First-principles data

DFT-PBEsol run on Sr2HfTiO6 (P4/mmm), +1% biaxial strain in the (001) plane finished: out-of-plane strain ε_⊥ for the (001) orientation = -0.476 %
DFT-PBEsol run on MoGeSi (P4/mmm, tetragonal), (001) biaxial strain, ε = +1.5% finished: out-of-plane strain ε_⊥ for the (001) orientation = -0.587 %
DFT-r2SCAN run on Ga2Al2PAs3 (P-4m2, tetragonal), (001) biaxial strain, ε = +1% finished: out-of-plane strain ε_⊥ for the (001) orientation = -0.945 %
DFT-r2SCAN run on La2YAl3O9 (P4/mmm), -0.75% biaxial strain in the (001) plane finished: out-of-plane strain ε_⊥ for the (001) orientation = 0.546 %
DFT-r2SCAN run on ZrSi4GeN8 (I-4, tetragonal), (001) biaxial strain, ε = -1.6% finished: out-of-plane strain ε_⊥ for the (001) orientation = 2.636 %
DFT-PBE run on Rb4FeSbCl12 (P4/mmm, tetragonal), (001) biaxial strain, ε = -1% finished: out-of-plane strain ε_⊥ for the (001) orientation = 1.114 %
DFT-PBE run on rutile SnO2 (P42/mnm, tetragonal), (001) biaxial strain, ε = +1.5% finished: out-of-plane strain ε_⊥ for the (001) orientation = -0.945 %
DFT-r2SCAN run on NbO2 (I41/amd), -0.5% biaxial strain in the (001) plane finished: out-of-plane strain ε_⊥ for the (001) orientation = 0.171 %
DFT-PBEsol run on BaCoFeAs2 (I-4m2), -2% biaxial strain in the (001) plane finished: out-of-plane strain ε_⊥ for the (001) orientation = 2.224 %
DFT-PBEsol run on CdZn2O3 (I-4m2, tetragonal), (001) biaxial strain, ε = -0.75% finished: out-of-plane strain ε_⊥ for the (001) orientation = 1.180 %
DFT-PBE run on tetragonal GeO2, (001) biaxial strain, ε = +1.5% finished: out-of-plane strain ε_⊥ for the (001) orientation = -0.848 %
DFT (LDA) run on Hf2ZrTiO8 (P-42m, tetragonal), (001) biaxial strain, ε = -0.5% finished: out-of-plane strain ε_⊥ for the (001) orientation = 0.327 %
DFT-PBE run on In3GaP4 (P-4m2, tetragonal), (001) biaxial strain, ε = -0.8% finished: out-of-plane strain ε_⊥ for the (001) orientation = 0.793 %
DFT-PBEsol run on BaSrSi4 (I-4m2, tetragonal), (001) biaxial strain, ε = -1.5% finished: out-of-plane strain ε_⊥ for the (001) orientation = 0.553 %
DFT-PBEsol run on TiNbCu3 (I4mm), +0.5% biaxial strain in the (001) plane finished: out-of-plane strain ε_⊥ for the (001) orientation = -0.681 %
DFT-PBE run on MnFeCo3Ni3 (P-4m2, tetragonal), (001) biaxial strain, ε = -1% finished: out-of-plane strain ε_⊥ for the (001) orientation = 1.282 %
DFT-PBE run on AgCuO2 (C2/m), -2% biaxial strain in the (001) plane (remark: doubtful: the result may have an error that comes from the set-up or the analysis) finished: out-of-plane strain ε_⊥ for the (001) orientation = 3.500 %
DFT-PBE run on Fe13Co3 (P4/mmm, tetragonal), (001) biaxial strain, ε = -1.5% finished: out-of-plane strain ε_⊥ for the (001) orientation = 1.808 %
DFT-PBE run on KNaH2S2 (Pm, monoclinic), (001) biaxial strain, ε = -0.5% finished: out-of-plane strain ε_⊥ for the (001) orientation = 0.247 %
DFT-PBE run on Mg2CdZnS4 (I-42m, tetragonal), (001) biaxial strain, ε = +2.4% finished: out-of-plane strain ε_⊥ for the (001) orientation = -3.409 %
DFT-PBE run on Mn3Fe3GaGe (P4mm, tetragonal), (001) biaxial strain, ε = +0.75% finished: out-of-plane strain ε_⊥ for the (001) orientation = -1.051 %
DFT-PBEsol run on BaSrTi2O6 (P4/mmm, tetragonal), (001) biaxial strain, ε = +1.5% finished: out-of-plane strain ε_⊥ for the (001) orientation = -0.916 %
DFT-PBEsol run on Al4AsSb3 (I-42m, tetragonal), (001) biaxial strain, ε = -1.2% finished: out-of-plane strain ε_⊥ for the (001) orientation = 1.204 %
DFT (LDA) run on ZrTiSe4 (I-4m2, tetragonal), (001) biaxial strain, ε = +4.5% finished: out-of-plane strain ε_⊥ for the (001) orientation = -3.356 %